Calculated properties

With DFT (PBEsol), we obtain for Au substituting for Cu in NiCu2Al3 [P4/mmm] (1 in 8) an electronic density of states near the Fermi level (within about 0.4 eV) of 0.243 states/eV per atom.
Calculations on Ti5Pd [P4/mmm] with DFT (PBEsol) yield an electronic density of states near the Fermi level (within about 0.4 eV) of 1.272 states/eV per atom.